With DFT (r2SCAN), we obtain for Ca2MgNi2 (Immm) an unscreened intraband plasma energy of 4.38 eV, a smallest eigenvalue of the unscreened plasma frequency tensor of 3.74 eV, an energy of the lowest-lying plasmon of 6.86 eV, a −Re(ε)/Im(ε) at a wavelength of 633 nm of 0.29, an absorptance averaged over the solar spectrum in the opaque limit of 39 % and a VLT (10 nm film) of 28 %.